W2TaCN2 [P3m1], V_W⁰ (next to 6 N), 24-atom host supercell by r2SCAN → average outward breathing displacement of the defect's nearest neighbours 0.063 Å, largest host-atom relaxation distance 0.132 Å
Fe3Co3Ni2 [R-3m] by r2SCAN → formation energy from the elements 0.02 eV atom⁻¹
GaAu2Sr [P63/mmc] by MS-PBEl → calculated Eg 0.00 eV
ordered Ba0.5Ca0.5TaO3 [P4/mmm], V_Ta⁰, 40-atom host supercell by rev-vdW-DF2 → near-Fermi-level density of states (DOS, window half-width ≈ 0.4 eV) 0.138 states/eV per atom
AlInScN3 [P2/m], V_In⁰ (site 2 of 2), 48-atom host supercell by r2SCAN → maximum site-projected spin moment 0.101 μB
KPtF6 [R-3m], (11-20) surface, 7.6 Å film by HSE06 (remark: doubtful: the cells may be in different spin or electronic states, so their differences needn't come from the stated change) → near-Fermi-level density of states (DOS, window half-width ≈ 0.2 eV) 0.462 states/eV per atom
Ti2Pt [I4/mmm], (100) surface, 7.8 Å film by rev-vdW-DF2 → near-Fermi-level density of states (DOS, window half-width ≈ 0.2 eV) 1.188 states/eV per atom
ordered InP0.4As0.6(100) slab [I-4m2], t_film = 4.2 Å by PBEsol → electron affinity (EA) 3.62 eV
Ag3Cu4 [R-3m], (11-20) surface, 5.5 Å film by PBEsol (remark: doubtful: the k-mesh, or the interpolation on it, may be too coarse) → near-Fermi-level density of states (DOS, window half-width ≈ 0.2 eV) 0.331 states/eV per atom
Ta7Mo [Cmmm] by MS1 → near-Fermi-level density of states (DOS, window half-width ≈ 0.4 eV) 1.202 states/eV per atom
Mo2W4VTa [P-4m2], Zr_Ta, 1 in every 4 substituted by PBEsol → substitution energy E_sub 0.62 eV
Ti4P3 [I-43d], V_Ti⁰, 28-atom supercell, P-rich conditions by r²SCAN+rVV10 → formation enthalpy -0.09 eV